DFT results

Task: estimate the mBEEF result for TaIr$_5$ (#65) (+0.75% biaxial strain in the (001) plane).
Answer: electronic DOS in a window of about ±0.2 eV centered on the Fermi energy 0.576 states/eV per atom, energy relative to the unstrained structure 3.209 meV per atom and mean biaxial stress (tension positive) 4.940 GPa

Q: What does optPBE-vdW give for CuAg (#164)?
A: The electronic DOS in a window of about ±0.2 eV centered on the Fermi energy is 0.299 states/eV per atom, the G$_{VRH}$ is 30.60 GPa, the E$_{Hill}$ is 83.40 GPa, the single-crystal elastic constant C11 is 146.8 GPa, the single-crystal elastic constant C12 is 89.25 GPa and the single-crystal elastic constant C13 is 69.36 GPa.

Task: estimate the MS-PBEl result for Sc4As3S (Cmmm) (+2% biaxial strain in the (001) plane, other dimensions held).
Answer: electronic DOS in a window of about ±0.2 eV centered on the Fermi energy 0.236 states/eV per atom

Q: What does BEEF-vdW give for CaCo$_2$Si$_2$ (#139) (+3% uniaxial strain along [110], other dimensions held)?
A: The electronic DOS in a window of about ±0.2 eV centered on the Fermi energy is 0.536 states/eV per atom, the energy relative to the unstrained structure is 9.538 meV per atom and the stress along the uniaxial loading direction (positive for tension) is 6.364 GPa.

Task: estimate the HSE06 result for Ag$_2$Cu$_2$InSn (#107) (on the lattice of Pd2Cu2InSn).
Answer: electronic DOS in a window of about ±0.2 eV centered on the Fermi energy 0.246 states/eV per atom

Q: What does optB88-vdW give for Mo3W2Ru (P4/mmm) (on the lattice of Ta3W2Ru)?
A: The electronic DOS in a window of about ±0.2 eV centered on the Fermi energy is 1.056 states/eV per atom.

Q: What does GGA-PBEsol give for SrAuCuSi$_2$ (#119) (-0.8% uniaxial strain along [001])?
A: The electronic DOS in a window of about ±0.2 eV centered on the Fermi energy is 0.312 states/eV per atom, the energy relative to the unstrained structure is 0.428 meV per atom and the stress along the uniaxial loading direction (positive for tension) is -0.985 GPa.

Q: What does LDA give for RhB$_2$ (#59)?
A: The electronic DOS in a window of about ±0.2 eV centered on the Fermi energy is 0.458 states/eV per atom.

Q: What does r2SCAN+SOC give for CdZn$_2$Ga (#123) (on the lattice of AuZn2Ga)?
A: The electronic DOS in a window of about ±0.2 eV centered on the Fermi energy is 0.220 states/eV per atom.

Task: estimate the HSE06 result for MgZn$_6$In (#187) (on the lattice of MgCu6In).
Answer: electronic DOS in a window of about ±0.2 eV centered on the Fermi energy 0.245 states/eV per atom

Q: What does r2SCAN+SOC give for MnPt$_2$ (#71) (remark: not the ground state)?
A: The electronic DOS in a window of about ±0.2 eV centered on the Fermi energy is 0.958 states/eV per atom, the largest single-site spin moment (m$_{max}$) is 3.977 μ_B and the max. abs. orbital moment on a single atom is 0.038 μ_B.

Task: estimate the TM result for ordered Sn$_{0.5}$Ge$_{2.5}$C (#160) (+0.75% biaxial strain in the (0001) plane).
Answer: electronic DOS in a window of about ±0.2 eV centered on the Fermi energy 0.088 states/eV per atom

Task: estimate the GGA-PBEsol result for Ti$_6$PdPt (#200) (+2.25% biaxial strain in the (110) plane).
Answer: electronic DOS in a window of about ±0.2 eV centered on the Fermi energy 1.280 states/eV per atom, energy relative to the unstrained structure 9.962 meV per atom and mean biaxial stress (tension positive) 4.483 GPa

Q: What does BLYP give for TaMo$_7$ (#123)?
A: The electronic DOS in a window of about ±0.2 eV centered on the Fermi energy is 0.579 states/eV per atom.

Q: What does HSE06 give for Rh$_2$PdAl (#123) (on the lattice of Rh2CuAl)?
A: The electronic DOS in a window of about ±0.2 eV centered on the Fermi energy is 0.587 states/eV per atom and the mean magnitude of the group velocity on the Fermi surface is 4.264 10⁵ m/s.

Q: What does HSE06 give for Zn$_2$PdNi (#123) (remark: doubtful)?
A: The electronic DOS in a window of about ±0.2 eV centered on the Fermi energy is 0.176 states/eV per atom and the mean magnitude of the group velocity on the Fermi surface is 8.161 10⁵ m/s.

Task: estimate the GGA-PBEsol result for cubic perovskite BaNbO3 (Pm-3m).
Answer: electronic DOS in a window of about ±0.2 eV centered on the Fermi energy 0.244 states/eV per atom, free-carrier plasma energy averaged over all directions 4.772 eV and product of resistivity and electron mean free path, averaged over directions 15.09 10⁻¹⁶ Ω m²

Task: estimate the WC+SOC result for TiIrRhPt (#47) (-1.5% uniaxial strain along [100]).
Answer: electronic DOS in a window of about ±0.2 eV centered on the Fermi energy 0.505 states/eV per atom and mean magnitude of the group velocity on the Fermi surface 5.098 10⁵ m/s

Q: What does vdW-DF2 give for SbGa2B2P5 (R3m) (at 1.5 GPa)?
A: The electronic DOS in a window of about ±0.2 eV centered on the Fermi energy is 0.233 states/eV per atom.

Q: What does rSCAN give for ZrHfS$_3$Te (#156)?
A: The electronic DOS in a window of about ±0.2 eV centered on the Fermi energy is 0.225 states/eV per atom.

Task: estimate the HSE06 result for TaWMoAs$_3$ (#146) (on the lattice of TaWMoP3).
Answer: electronic DOS in a window of about ±0.2 eV centered on the Fermi energy 0.399 states/eV per atom

Q: What does r2SCAN+SOC give for In$_2$Ga$_3$N$_3$Sb$_2$ (#160) (remark: doubtful)?
A: The electronic DOS in a window of about ±0.2 eV centered on the Fermi energy is 0.154 states/eV per atom.

Q: What does r²SCAN give for TiMoGe$_4$ (#65)?
A: The electronic DOS in a window of about ±0.2 eV centered on the Fermi energy is 0.392 states/eV per atom, the free-carrier plasma energy averaged over all directions is 4.702 eV and the product of resistivity and electron mean free path, averaged over directions is 14.26 10⁻¹⁶ Ω m².

Q: What does TM give for ScZrBi (#139)?
A: The electronic DOS in a window of about ±0.2 eV centered on the Fermi energy is 1.008 states/eV per atom.

Q: What does HSE06 give for In$_5$Ge (#65) (remark: doubtful: it relaxed to a cell whose proportions differ from the given one's by over 8%)?
A: The electronic DOS in a window of about ±0.2 eV centered on the Fermi energy is 0.409 states/eV per atom.

Q: What does SOGGA give for TiNb$_2$Ru$_5$Al$_2$ (#123)?
A: The electronic DOS in a window of about ±0.2 eV centered on the Fermi energy is 0.437 states/eV per atom.

Task: estimate the mTASK result for Zr$_2$Sb$_2$S (#139).
Answer: electronic DOS in a window of about ±0.2 eV centered on the Fermi energy 0.174 states/eV per atom

Q: What does HSE06 give for ZrSi$_7$ (#225) (on the lattice of ZrAl7) (remark: doubtful)?
A: The electronic DOS in a window of about ±0.2 eV centered on the Fermi energy is 0.405 states/eV per atom.

Task: estimate the r²SCAN result for BaPt2P4 (Immm).
Answer: electronic DOS in a window of about ±0.2 eV centered on the Fermi energy 0.207 states/eV per atom

Q: What does LDA give for ZrMoN$_2$ (#59)?
A: The electronic DOS in a window of about ±0.2 eV centered on the Fermi energy is 0.542 states/eV per atom.

Task: estimate the HSE06 result for NbMoSe$_2$Te$_2$ (#156).
Answer: electronic DOS in a window of about ±0.2 eV centered on the Fermi energy 0.109 states/eV per atom, spin polarization around the Fermi energy -61.55 % and largest single-site spin moment (m$_{max}$) 0.604 μ_B

Q: What does WC give for MgZr3Ti2 (P4/mmm)?
A: The electronic DOS in a window of about ±0.2 eV centered on the Fermi energy is 1.102 states/eV per atom.